Calculated properties

| formula | symmetry | system | theory | remark | result | measured |
|---|---|---|---|---|---|---|
| RuTiBiO6 | P312, no. 149 | - | r2SCAN | - | energy of formation -1.9 eV per atom | - |
| AuNaGe | Imm2, no. 44 | - | r2SCAN | - | density 8.04 g/cm³; energy above competing phases -45 meV/atom; cohesive energy 3.12 eV/atom; states at Fermi level 0.26 per eV per atom | - |
| Cu2InAlSe2S2 | P1 | (11-1) surface | r2SCAN+rVV10 | - | surface energy 0.7 J/m² | - |
| RuSi8As8S7 | P1, no. 1 | - | r2SCAN+rVV10 | - | net moment 0.0 μB per atom | - |
| TiRhCu2 | P4mm | (111) surface | r2SCAN+rVV10 | - | surface energy 2.2 J/m² | - |
| Mn2FeC6N6 | P-31m, no. 162 | interstitial magnesium atom | r2SCAN | with one Mn atom pushed out of its site, with the framework broken | binding energy of one added Mg atom -0.42 eV | - |
| RuScSi | P-62m, no. 189 | - | r2SCAN | - | density 6.28 g/cm³; energy above competing phases -89 meV/atom; cohesive energy 5.97 eV/atom; states at Fermi level 0.21 per eV per atom | - |
| CuRuTb | Imma, no. 74 | - | r2SCAN+rVV10 | - | volume 17 Å³ per atom | - |
| Nb5Ba3O15 | P4/mbm, no. 127 | - | r2SCAN+rVV10 | - | volume 14 Å³ per atom | - |
| Al4Zr2HfC6 | R-3m, no. 166 | - | r2SCAN | - | shear modulus 146 GPa; Young's modulus 352 GPa | - |
| GaVO4 | Cmcm | - | r2SCAN+U+rVV10 | - | density 4.52 g/cm³ | - |
| Zn2HgTe3 | Cc, no. 9 | - | DD-RSH-CAM with spin-orbit coupling | - | calculated excess of the least direct gap over the band gap by DD-RSH-CAM 0.00 eV | - |
| Mn3V3Si2 | R32, no. 155 | spin polarization neglected | r2SCAN | - | volume 12 Å³ per atom | - |
| Sc3NiSi3 | C2/m | - | r2SCAN+rVV10 | - | shear modulus 79 GPa; Young's modulus 194 GPa | - |
| Zn2TiO4 | Imma | - | G0W0 with spin-orbit coupling | - | calculated band gap 3.5 eV | Zn2TiO4 (cubic inverse spinel, Fd-3m): optical gap = 3.56 eV (direct Tauc plot, phase assigned within multiphase powder, diffuse reflectance Tauc plot) |
| Y2O2Te | I4/mmm, no. 139 | atoms: as cut | G0W0 from r2SCAN | - | calculated band gap by G0W0 2.25 eV | - |